First-principles data

Formula	Symmetry	System	Theory	Result
Pd3In	Pm-3m	+0.75% biaxial strain in the (111) plane	OFR2	density of states within about 0.2 eV of the Fermi level 0.811 states/eV per atom; mean Fermi velocity 3.534 10⁵ m/s; energy relative to the unstrained cell 1.429 meV/atom; mean in-plane stress, positive in tension 1.955 GPa
Mg4AuGa	I422	on the lattice of Mg4CuGa	r2SCAN meta-GGA	density of states within about 0.2 eV of the Fermi level 0.353 states/eV per atom
AuSn2	R-3m	+2.25% shear strain between [11-20] and [0001]	optB88-vdW	density of states within about 0.2 eV of the Fermi level 0.533 states/eV per atom; mean Fermi velocity 9.018 10⁵ m/s; energy relative to the unstrained cell -0.006 meV/atom; shear stress 0.120 GPa
Ti2TaNbRu4	P4/mmm	-	r2SCAN+D3(BJ)	density of states within about 0.2 eV of the Fermi level 0.870 states/eV per atom
SrMgSi	P42/mmc	-	rSCAN	density of states within about 0.2 eV of the Fermi level 0.172 states/eV per atom
RhSn2	I4/mcm	on the lattice of CoSn2	r2SCAN+rVV10	density of states within about 0.2 eV of the Fermi level 0.300 states/eV per atom
ordered Si2.5Ge1.5C	R3m	at 2 GPa	optPBE-vdW	density of states within about 0.2 eV of the Fermi level 0.132 states/eV per atom
Y2ZnAl3	P3m1	-	r2SCAN+SOC	density of states within about 0.2 eV of the Fermi level 0.412 states/eV per atom